crystal; symmetry; functional; result
SrRh2Ge4; P63/mmc, No. 194; r2SCAN meta-GGA; "crystal density 7.23 g/cc; E_compound − E_competing phases 101 meV atom⁻¹; energy of cohesion 4.53 eV per atom; DOS at EF 0.35 per eV per atom"
Ti5NiSb2; I4/mcm, No. 140; DFT (PBEsol); "crystal density 6.74 g/cc; E_compound − E_competing phases 10 meV atom⁻¹; DOS at EF 1.46 per eV per atom"